DFT results

When a neutral zinc self-interstitial (Znᵢ) in monoclinic CdZn₅SSe₅ (Cm) (36-atom cell, chemical potentials of the pure elements) is calculated with optB86b-vdW (remark: doubtful: it includes the strain energy of another functional's geometry), the defect formation energy is 2.1 eV.

When a neutral molybdenum vacancy defect (Vac_Mo) (next to 4 S and 2 Se) in monoclinic TiMo₃S₇Se (Pm) (24-atom cell, chemical potentials of the pure elements) is calculated with TM (remark: doubtful: it includes the strain energy of another functional's geometry), the defect formation energy is 5.9 eV.

When a neutral Te vacancy (site 1 of 6) in Cd2HgTe3 (Cm) (36-atom cell, from the pure elements) is calculated with r2SCAN+SOC (remark: doubtful: it includes the strain energy of another functional's geometry), the defect formation energy is 2.7 eV.

We ran r2SCAN+SOC on a neutral tin self-interstitial (Snᵢ) in tetragonal calcium tin nitride CaSnN₂ (I4̄2d) (32-atom cell, chemical potentials of the pure elements) (remark: doubtful: it includes the strain energy of another functional's geometry) and found that its defect formation energy is 5.6 eV.

When a neutral P-on-Cu antisite in FrNa2Cu3P2 (R-3m) (32-atom cell, from the pure elements) is calculated with DFT (PBEsol), the defect formation energy is 1.3 eV.

When a neutral sulfur-on-germanium antisite (S_Ge) in rhombohedral Y₈Ge₃PS₄ (R3̄m) (32-atom cell, chemical potentials of the pure elements) is calculated with optPBE-vdW (remark: doubtful: it includes the strain energy of another functional's geometry), the defect formation energy is -2.7 eV.

We ran MACE-MPA-0 (machine-learned potential) on a neutral S vacancy (site 5 of 9) in Ta2W3S9Se (R3m) (45-atom cell, from the pure elements) (remark: doubtful: it includes the strain energy of another functional's geometry) and found that its defect formation energy is 2.5 eV.

When a neutral gallium-on-copper antisite (Ga_Cu) in rhombohedral copper gallium tin oxide CuGaSn₂O₆ (R3) (40-atom cell, chemical potentials of the pure elements) is calculated with SevenNet-l3i5 (machine-learned potential), the defect formation energy is -1.1 eV.

When a neutral O interstitial in V4Cr3Ru (Pmmm) (32-atom cell, from the pure elements) is calculated with DFT-LDA (remark: doubtful: it includes the strain energy of another functional's geometry), the defect formation energy is -3.8 eV.

When a neutral strontium vacancy defect (Vac_Sr) in cubic Sr₃SbBr₃ (Pm3̄m) (28-atom cell, chemical potentials of the pure elements) is calculated with DFT (PBEsol), the defect formation energy is 4.6 eV.

When a neutral Sc vacancy in Sc2Pd2Ag (P4/mbm) (30-atom cell, from the pure elements) is calculated with r2SCAN+SOC (remark: doubtful: it includes the strain energy of another functional's geometry), the defect formation energy is 2.5 eV.

We ran SCAN+rVV10 on a neutral Au interstitial in NaAuPbSe2 (P-1) (30-atom cell, from the pure elements) (remark: doubtful: it includes the strain energy of another functional's geometry) and found that its defect formation energy is 1.4 eV.

When a neutral Hf vacancy (next to 4 S and 2 Se) in a sheet of Hf5S8Se2 (30-atom cell, from the pure elements) is calculated with r2SCAN meta-GGA (remark: doubtful: the cell, or its vacuum, may be too small for this result), the defect formation energy is 7.9 eV.

We ran DFT-LDA on a neutral hafnium vacancy defect (Vac_Hf) (next to 3 S and 3 Se) in trigonal Hf₂TiSSe₅ (P3m1) (36-atom cell, chemical potentials of the pure elements) (remark: doubtful: it includes the strain energy of another functional's geometry) and found that its defect formation energy is 6.3 eV.

We ran HSE06 hybrid DFT on a neutral hydrogen interstitial (Hᵢ) in monoclinic PbCd₅S₂Se₄ (Cm) (36-atom cell, chemical potentials of the pure elements) (remark: doubtful: it includes the strain energy of another functional's geometry) and found that its defect formation energy is 1.5 eV.

When a neutral gallium-on-antimony antisite (Ga_Sb) (next to 3 Al and 1 Ga) in rhombohedral GaAl₃As₂Sb₂ (R3m) (32-atom cell, chemical potentials of the pure elements) is calculated with PET-OMat-S (machine-learned potential), the defect formation energy is 1.5 eV.

When a neutral tin vacancy defect (Vac_Sn) in hexagonal Hf₆MnSn₂ intermetallic (P6̄2m) (27-atom cell, chemical potentials of the pure elements) is calculated with r2SCAN meta-GGA, the defect formation energy is 3.6 eV.

When a neutral copper interstitial (Cuᵢ) in triclinic potassium cadmium tin phosphide K₂Cd₃SnP₄ (P1) (30-atom cell, chemical potentials of the pure elements) is calculated with HSE06 hybrid DFT (remark: doubtful: it includes the strain energy of another functional's geometry), the defect formation energy is 0.7 eV.

When a neutral iridium vacancy defect (Vac_Ir) (next to 4 Ir and 8 Nb) in orthorhombic Nb₄Ir₃Rh intermetallic (Pmmm) (32-atom cell, chemical potentials of the pure elements) is calculated with HSE06 hybrid DFT (remark: doubtful: it includes the strain energy of another functional's geometry), the defect formation energy is 3.6 eV.

We ran PET-MAD-S 1.6 (machine-learned potential) on a neutral As-on-Ta antisite (next to 4 As, 1 Nb, 4 P and 2 Ta) in Ta2Nb2As5P3 (Cm) (36-atom cell, from the pure elements) and found that its defect formation energy is 3.8 eV.

When a neutral Ba interstitial in BaPdP (P-6m2) (24-atom cell, from the pure elements) is calculated with HSE06 hybrid DFT (remark: doubtful: it includes the strain energy of another functional's geometry), the defect formation energy is 2.0 eV.

When a neutral gold vacancy defect (Vac_Au) in monoclinic PdAu₂Sn₂ intermetallic (C2/c) (30-atom cell, chemical potentials of the pure elements) is calculated with HSE06 hybrid DFT (remark: doubtful: it includes the strain energy of another functional's geometry), the defect formation energy is 0.5 eV.

When a neutral ruthenium vacancy defect (Vac_Ru) in rhombohedral tungsten ruthenium germanide WRu₃Ge₄ (R3) (32-atom cell, chemical potentials of the pure elements) is calculated with SevenNet-0 (machine-learned potential), the defect formation energy is 0.8 eV.

When a neutral selenium vacancy defect (Vac_Se) (site 2 of 3) in monoclinic ordered HfSe₁.₅Te₀.₅ (C2/m) (24-atom cell, chemical potentials of the pure elements) is calculated with r2SCAN+D3(BJ), the defect formation energy is 4.5 eV.

When a neutral Ag vacancy (next to 8 Ag and 4 Au) in AuAg2 (I41/amd) (24-atom cell, Ag-rich) is calculated with r2SCAN meta-GGA, the defect formation energy is 0.8 eV.

We ran DFT-LDA on a neutral Bi vacancy in YCd2BiO6 (R3) (40-atom cell, from the pure elements) (remark: doubtful: it includes the strain energy of another functional's geometry) and found that its defect formation energy is 11.3 eV.

We ran HSE06 hybrid DFT on a neutral mercury-on-tellurium antisite (Hg_Te) (next to 1 Cd and 3 Hg) in trigonal CdHgSeTe (P3m1) (32-atom cell, chemical potentials of the pure elements) (remark: doubtful: it includes the strain energy of another functional's geometry) and found that its defect formation energy is 1.8 eV.

When a neutral tantalum vacancy defect (Vac_Ta) (site 3 of 5) in monoclinic ordered Ta₀.₈₇₅Nb₀.₁₂₅C (P2/m) (32-atom cell, chemical potentials of the pure elements) is calculated with HSE06 hybrid DFT (remark: doubtful: it includes the strain energy of another functional's geometry), the defect formation energy is 4.8 eV.

When a neutral vanadium vacancy defect (Va_V) in cubic ZrTaV₄ intermetallic (F4̄3m) (24-atom cell, chemical potentials of the pure elements) is calculated with PET-OMat-S (machine-learned potential), the defect formation energy is 2.3 eV.

We ran WC on a neutral magnesium vacancy defect (Va_Mg) (site 3 of 3) in tetragonal magnesium vanadium zinc oxide Mg₆VZnO₈ (P4/mmm) (32-atom cell, chemical potentials of the pure elements) (remark: doubtful: it includes the strain energy of another functional's geometry) and found that its defect formation energy is 2.6 eV.

We ran DFT (PBEsol) on a neutral Cu interstitial in Mn2CrGeS6 (R3) (30-atom cell, from the pure elements) and found that its defect formation energy is 0.8 eV.

We ran MACE-MPA-0 (machine-learned potential) on a neutral Pd vacancy in CoPdGe4 (R-3m) (24-atom cell, from the pure elements) and found that its defect formation energy is 1.4 eV.